First-principles data

Crystal  Space group  Method  Remark  m$_{e}$* [m₀]
FrRb$_{3}$Br$_{4}$  No. 65  r2SCAN  -  0.38
Na$_{2}$ZnSiS$_{4}$  No. 82  LDA  -  0.27
ordered Na$_{0.5}$Li$_{0.5}$VS$_{2}$  No. 164  TASK  -  0.90
ordered MgAu$_{2}$Se$_{1.5}$S$_{2.5}$  No. 1  r2SCAN  -  1.25
ordered In$_{0.5}$Ga$_{0.5}$AlO$_{3}$  No. 148  TASK  -  0.39
Al$_{3}$P$_{2}$As  No. 186  PBEsol  -  0.34
ordered Mg$_{0.25}$Cd$_{0.75}$S$_{0.5}$Se$_{0.5}$  No. 6  r2SCAN  -  0.16
ordered InSe$_{0.5}$S$_{0.5}$  No. 160  r2SCAN+rVV10  -  0.14
NaCaP  No. 216  LDA  -  1.03
CaMg$_{2}$Te$_{3}$  No. 71  r2SCAN  -  0.37
Rb$_{2}$LaBiTe$_{3}$S  No. 6  LDA  doubtful  0.22
Cs4AuCl3  Pm-3m  r2SCAN  -  0.69
BiSbO$_{4}$  No. 88  r2SCAN+D3(BJ)  -  0.73
RbKPtC$_{2}$  No. 156  LDA  -  0.25
Na$_{2}$LuScSeS$_{3}$  No. 6  PBEsol  doubtful  0.60
Sr$_{2}$SeF$_{2}$  No. 139  HLE17  -  0.73